Computed values

formula, symmetry, method, remark, calculated E_gap [eV]
orthorhombic LiGe2As3, Imm2, HISS+SOC, doubtful, 0.68